Calculated properties

HSE06 ΔSCF on r2SCAN+rVV10 geometries predicts that an N atom (bonded to 3 C, and to Zr of the surface) of intact adsorbed NEt3 on hydroxylated monoclinic ZrO2(-111), with 4.5 bridging OH per nm² (coverage 0.75 per nm²) (remark: not checked against measurements) has a core-level N 1s binding-energy shift (relative to N bonded to 3 C in gaseous NEt3) of -0.15 eV. GGA-PBEsol gives the band of the O-H stretch of hydrogen-bonded OH bonded to Si and Ta (one mode per cell) at the reacting site before the step Ta-O-H* + HfCl4 → Ta-O-HfCl3* + HCl (earlier: TaCl5 binds at O-H and loses Cl as HCl, then H2O replaces the grafted group's Cl with OH, releasing HCl (four times)) on SiO₂(101) (α-cristobalite, 4.9 single silanols/nm²) (1.6 nm² cell) (remark: not checked against measurements; rough, from few k-points) a per-cell infrared absorption intensity summed over x and y in the surface plane of 55 km/mol. r²SCAN gives an O atom (bonded to 2 In, 1 Ga and 1 Zn; 2.73 Å from the defect) at an O vacancy holding one H (charge +1; as H on metal; the missing O was bonded to 4 In; nearest metals In at 2.1 Å, In at 2.2 Å, In at 2.4 Å, In at 2.7 Å and Zn at 3.0 Å) in non-crystalline In–Ga–Zn oxide with [In]:[Ga]:[Zn] = 2:1:3 (remark: such values missed their lab check; a learned potential made the glass) a ¹⁷O NMR quadrupolar coupling parameter C_Q of 2.84 MHz and an electric field gradient asymmetry parameter of 0.63. rev-vdW-DF2//r2SCAN+rVV10 gives the etch step (*N)(*O)2Si(NH2) + H2O(g) → (*N)(*O)Si(NH2)(OH) + *OH (H2O breaking the Si-O back bond) on amorphous Si₂N₂O terminated with 1.7 NH₂, 3.4 OH and 3.4 NH groups per nm² (at the Si that starts bonded to O at 1.63, O at 1.64, N at 1.71 and N at 1.72 Å, whose 1.63 Å bond breaks, 1.18 nm² cell) (remark: not checked against measurements; its edge-sharing tetrahedra may be unusually reactive; one patch of a glass that a learned potential made; one site of one small amorphous model; the surface is metastable, as it has a lower form) a relative energy of the product (separated reactants = 0) of 0.28 eV. r²SCAN predicts that an O atom (bonded to 4 In; 2.62 Å from the defect) at interstitial H (charge -1; as H on metal; nearest metals In at 1.9 Å, In at 1.9 Å, In at 3.1 Å, In at 3.3 Å and Zn at 3.4 Å) in In-Zn-O in the amorphous phase (In:Zn at. ratio 5:1) (remark: not checked against measurements; a learned potential made the glass; usually not the lowest form at this charge; without the cell's charged background, about 0.2 eV higher per unit of positive charge; with the core hole its sign may differ) has an initial-state ΔBE(O 1s) vs. the O mean in the defect-free film of -0.11 eV and an O 1s binding energy shift without final-state effects, relative to the same atom in the absence of the defect of -0.29 eV. r2SCAN+rVV10 gives the etch step (*Ge)2SiCl2 + H(g) → (*Ge)SiHCl2 + *Ge• (H• breaking the Si-Ge back bond, from the Si side; once the site has reacted with 1 Cl2) on Si₀.₅Ge₀.₅(100)-(2×1):Cl (one Cl per dimer atom) (at a site with one Si that starts bonded to Cl at 2.03, Cl at 2.09, Ge at 2.37 and Ge at 2.43 Å, whose 2.43 Å bond breaks, 1.22 nm² cell) (remark: includes the strain of a crowded layer; one random arrangement of the alloy; the saddle may be that of another motion) a Si-H distance at the transition state (a bond that the reaction forms) of 2.79 Å and a silicon–germanium separation in the transition state for the bond that breaks of 2.43 Å. r2SCAN+rVV10 predicts that the reaction S-H* + InMe3 → S-InMe2* + CH4 (first ligand exchange) on SH/H-terminated Ge(100)-(2×1), one of each per dimer, with all SH groups on the same side of the dimer row (1.28 nm² cell) (remark: not checked against measurements) has a reactant adsorption energy (negative if bound) of -0.74 eV, an energy of the separated products relative to the separated reactants of -2.17 eV, an energy change from separated reactants to products still adsorbed on the surface of -2.33 eV and an energy needed to release the adsorbed product into the gas phase of 0.16 eV. r2SCAN on r2SCAN+rVV10 geometries gives one NH3 molecule in GeO₂ with an amorphous structure (at one cell's bottleneck, centred 2.81 Å from the nearest atom of the undisturbed glass, closest contact H to O 2.24 Å) (remark: not checked against measurements; a learned potential made the glass; one of the path's saddles is unconfirmed, so the barrier may be too low; a lower path may be missing) a permeation energy barrier ΔE_perm (top of the easiest pathway through the glass, with the free gas as zero) of -0.07 eV and an activation energy for diffusion, from the most stable site to the top of the easiest path through the glass of 1.15 eV. r2SCAN+rVV10 gives the band of the Si-N stretch of NH2 bonded to Si (mixed with the motion of the slab's own bonds; the higher in wavenumber of 2 such; 2 modes per cell) at the reacting site after the step Ru(chd)(CO)3 → Ru(chd)(CO)2* + CO (chd = 1,3-cyclohexadiene) on β-Si₃N₄(0001) with 6.0 NH₂/nm² and 6.0 NH/nm² (1.5 nm² cell) (remark: such values missed their lab check in r2SCAN+rVV10; the product may have lower forms) an intensity-weighted centroid of the harmonic frequencies of 868 cm⁻¹ and a harmonic vibrational frequency upon H-to-D isotopic substitution of 825 cm⁻¹. HISS gives B on Si's site next to Pt on Si's site in diamond cubic Si (Fd-3m) (net spin 0 μB at charge +1 and 1 μB at charge 0) a mass-weighted displacement ΔQ between charge states +1 and 0 of 1.36 amu^½ Å and a maximum displacement of any atom between the q = +1 and q = 0 geometries of 0.08 Å. PBEsol on rescaled r2SCAN geometries predicts that brittle cleavage along a (100) sheet of Zn solutes occupying Cu lattice sites in Cu (Fm-3m) (3.92 Zn per nm² or 1 per 4 primitive cells of the plane, neutral cell, cut between atomic planes 1.79 Å apart) (remark: the same calculation in r2SCAN missed its lab check) has a change in relaxed work of separation per Zn atom (bulk-to-surface segregation energy, negative if embrittling) of -0.29 eV and a relative shift of the relaxed separation work from the pure-crystal value of -5.1 %. PBEsol on HSE06 geometries predicts that an O vacancy with added H (charge +1; 0.9 Å into the amorphous SiO2 from the interface at the Ga face (0001) of GaN; nearest its centre are H at 0.0 Å, Si at 1.6 Å and Ga at 1.9 Å) in a stack of SiO2 on the polar faces of GaN (remark: atoms' shifts narrowly missed their lab check; one small model of the interface) has an initial-state Si 2p binding energy shift due to the defect, for a single atom 1.6 Å from the defect centre of 0.90 eV, an initial-state Ga 2p binding energy shift due to the defect, for a single atom 1.9 Å from the defect centre of 0.82 eV, an initial-state O 1s binding energy shift due to the defect, for a single atom 2.4 Å from the defect centre of 0.69 eV, an initial-state O 1s binding energy shift due to the defect, for a single atom 2.5 Å from the defect centre of 0.91 eV, an initial-state O 1s binding energy shift due to the defect, for a single atom 2.6 Å from the defect centre of 0.96 eV and an initial-state N 1s binding energy shift due to the defect, for a single atom 2.7 Å from the defect centre of 1.16 eV. r2SCAN+rVV10//rev-vdW-DF2 predicts that AlH(CH₃)₂* → AlH(CH₃)* + CH₃* on PF₃-precovered (2.9 nm⁻²) Al/Ir-terminated IrAl(110) (1.02 nm² cell) (remark: this method puts whole depositions too far uphill; a bond is so stretched that an adsorbate may be little more than its pieces) has an energy change of the surface reaction, each species adsorbed on its own of -0.42 eV. rev-vdW-DF2 predicts that the band of the C-O stretch of CO bonded to W (the higher in wavenumber of 2 such; one mode per cell) at the reacting site after the step W(CO)6 → W(CO)5* + CO* on bare Ru(0001) (1.0 nm² cell) (remark: the product may have lower forms) has a mean length of the bonds involved in the stretch of 1.152 Å. TASK on r2SCAN geometries gives AlAs (F-43m) with 6.25% of the Al atoms replaced by Mg (1.4×10²¹ cm⁻³) (periodic array of neutral dopants, at the undoped r2SCAN lattice, no spin-orbit coupling) (remark: the same calculation in HSE06 missed its lab check) a theoretical hole-induced band gap change in the pristine host (jellium model, equal carrier density) of 0.056 eV, a hole optical effective mass (undoped host, same hole concentration, jellium background) of 0.579 m₀ and an unscreened plasma energy E_p of the host crystal with the same hole density compensated by jellium instead of dopant ions of 1.80 eV. LC-ωPBE-D3(BJ)/SMD//B3LYP-D4 gives the rupture of the Si–N linkage of Si(NH₂)₃–NH₂ (a molecular model of silicon nitride) on reaction with the F⁻ ion in water (1 further explicit water, etchant at 1 mol/L, associative path) (remark: this method missed its lab check; the change with temperature is unreliable; with so few waters the barrier may be far off; ωB97M-V's Si-N barriers are far below those from measured etch rates) a per-bond log10 TST rate (rate in s⁻¹) for 1 M etchant at T = 80 °C of 1.6. PBEsol on rescaled r2SCAN geometries gives N at a vacancy trap on the Ti sublattice of titanium silicide Ti₅Si₃ (P6₃/mcm) (the lowest of the inequivalent Ti sites, N next to 5 Ti) (remark: not checked against measurements; includes the vacancy's move to another kind of site; a site further from the vacancy may bind it more) an interstitial N–vacancy binding energy without zero-point correction (positive = attractive) of -1.16 eV and an energy released when the vacancy captures an interstitial N atom (positive if exothermic, with r²SCAN zero-point correction) of -1.16 eV. HSE06-D3(BJ)//r2SCAN+rVV10 gives the ligand transfer F* + Al(CH3)3 → CH3* + AlF(CH3)2, which hands CH3 to a top La atom (originally bonded to 9 F; already with 1 CH3 in place of as many F) on LaF₃(0001) (1.33 nm² cell) (remark: not checked against measurements; the ligand ends on another atom) a ΔE (separated reactants → separated products) of 0.80 eV and an energy of the desorbed gaseous product relative to its adsorbed state of 1.10 eV. HSE gives Li_Mg-N_O in magnesium oxide MgO (Fm-3m) (charge +1, spin 1/2, about C1 symmetry, nucleus: O with 1 N at 1.44 Å, 1 Li at 1.92 Å and 3 Mg at 1.99 to 2.28 Å, 1.44 Å from the atom with the most spin) (remark: this charge is never the stable one) a smallest-magnitude principal value of the ¹⁷O hyperfine tensor of 10.3 MHz, a ¹⁷O principal hyperfine coupling constant (middle by magnitude) of 13.6 MHz, a largest-magnitude principal value of the ¹⁷O hyperfine tensor of -68.4 MHz and a core-polarization contribution to the ¹⁷O isotropic hyperfine coupling constant of 19.9 MHz. HSE gives the point defect Li_Al in corundum (Al₂O₃) (charge -1, spin 1/2, about C1 symmetry, nucleus: Li with 5 O at 1.83 to 2.23 Å, part of the defect, 2.41 Å from the atom with the most spin) an isotropic hyperfine constant a(⁷Li) of -2.39 MHz, a lithium-7 axial hyperfine parameter (A∥ − a_iso)/2 of 1.91 MHz, a C_Q(⁷Li) of -0.16 MHz and a Voronoi spin population of the atom of 0.002 electrons. r2SCAN+rVV10 predicts that a freestanding (001)-oriented HfO₂ thin film 6 cation layers thick, cut from the ferroelectric orthorhombic Pca2_1 phase (polar axis c, 1×2 cell, with 2 × (OH⁻ added on the positive face and H⁺ added on the negative face), doped with 1 Y for Hf and 1 interstitial H per 52 Å² cell, dopants in the outermost cation layer at the polarization's negative face) (remark: this method missed its lab check; includes a rearrangement of a face with the dopants in the middle) has a segregation energy ΔE_seg (zero for Y at the film centre, negative = more stable) of -1.628 eV per Y. PBEsol on r2SCAN+rVV10 geometries gives an anatase cell of 16 TiO₂ units with 1 Dy and 1 Ta occupying Ti positions (lowest arrangement found, stress-free, space group P1, the ideal anatase cell's axes a ≤ b) (remark: this method missed its lab check) an optical relative permittivity parallel to a of 6.40, an optical dielectric constant along the b axis of 6.43 and an optical permittivity ε_∞ along c of 5.87. r²SCAN gives a regular Si atom (as a self-trapping site) near the interface of HfO2/SiO2 on Si(110) (0.2 Å into the amorphous HfO2 from interface 3, the second interface of SiO2 with HfO2, at a site bonded to 4 O) (remark: one site in one model; shallow levels aren't counted) a stable charge q for E_V ≤ E_F ≤ E_C of Si of 0.00 e. RPBE gives Ti grain boundary diffusion along the Σ9 (221)[1-10] symmetric tilt boundary in fcc Ir (remark: the same calculation in r2SCAN missed its lab check) an energy barrier for migration along [1-10] of the pair formed by Ti on an Ir site and an Ir vacancy of 1.57 eV, an energy barrier for migration along [11-4] of the pair formed by Ti on an Ir site and an Ir vacancy of 2.05 eV, a Ti interstitial(cy) migration barrier along [1-10] of 0.89 eV and a Ti interstitial(cy) migration barrier along [11-4] of 1.87 eV. PBEsol on HSE06 geometries predicts that Al_Zr-W_Hf in hafnium zirconium oxide HfZrO₄ (Pc) (polar orthorhombic phase, Hf and Zr in alternate (001) planes, charge -2, spin 3/2, about C1 symmetry, nucleus: Zr with 7 O at 2.05 to 2.24 Å, 3.42 Å from the atom with the most spin) has a Voronoi spin population of the atom of 0.017 electrons. binary-encounter-Bethe (BEB) theory on G0W0 levels//ωB97X-D3(BJ) predicts that gaseous SiPh(OMe) (name: methoxo(phenyl)silicon) (remark: this method missed its lab check) has a maximum of the total ionization cross section σ_ion(E) for electron collisions of 22.5 Å². r2SCAN on HSE06 geometries predicts that C_N-Zr_Al in wurtzite AlN (charge +1, spin 1/2, about C3v symmetry, nucleus: Al with 4 N at 1.89 to 1.90 Å, 2.87 Å from the atom with the most spin) has a ²⁷Al quadrupolar coupling constant of 1.79 MHz and a Voronoi spin population of the atom of -0.002 electrons. rev-vdW-DF2 predicts that CH₃ adsorbed on Co-precovered (5.4 nm⁻²) Si-terminated CoSi₂(111) (1.12 nm² cell) (remark: the program warned about an electronic state) has a nearest-neighbour C_ads–Si_surf distance of 1.97 Å, a nearest-neighbour C_ads–Co_surf distance of 2.21 Å and a longest carbon-hydrogen bond length in the adsorbate of 1.14 Å. HSE06 on r2SCAN geometries predicts that an H atom (of a hydroxyl; nearest O at 0.983 and 1.70 Å; its O has Ga at 1.89 Å (which has 3 O), In at 2.22 Å (6 O)) at an O vacancy holding two H (charge +2; as one H on metal and a hydroxyl; the missing O was bonded to 3 Ga; nearest metals Ga at 1.5 Å, Zn at 2.9 Å, Ga at 3.0 Å, Ga at 3.0 Å and Ga at 3.0 Å) in non-crystalline In–Ga–Zn oxide with [In]:[Ga]:[Zn] = 1:4:1 (remark: such values missed their lab check, which had only other elements; a learned potential made the glass; includes a lasting rearrangement of the glass) has a ²H quadrupolar coupling constant (C_Q) of 0.234 MHz and an electric field gradient asymmetry parameter of 0.09. HISS + one-dimensional multiphonon theory with HSE06 coupling gives La on Hf's site next to interstitial Cu in monoclinic HfO2 (P21/c) (net spin 0 μB at charge +2 and 1 μB at charge +1, in a metastable form at charge +1) (remark: the host also self-traps holes; such values missed their lab check badly, and real capture can be far faster) a σ_p (direct multiphonon, 300 K, q = +1) of 2e-17 cm². r2SCAN+rVV10 predicts that the band of the wag of SiH2 bonded to N and O (one mode per cell) at the reacting site before the step O-H* + O-SiH2(NHtBu)* → (O)2SiH2* + tBuNH2 (earlier: SiH2(NHtBu)2 binds at O-H and loses NHtBu as tBuNH2) on amorphous InGaZnO₄ with 6.9 OH/nm² (1.2 nm² cell) (remark: one small patch, and a learned potential made the glass) has a portion of the band attributable to the stated motion of 77 %. HSE predicts that Co on La's site in hexagonal La2O3 (P-3m1) (net spin 2 μB at charge -2 and 1 μB at charge -3) (remark: it has rearranged away from the named sites; a lower electronic state was found; such energies were too low in their lab check) has a vertical defect-to-conduction-band transition energy, initial charge -3 of 1.40 eV.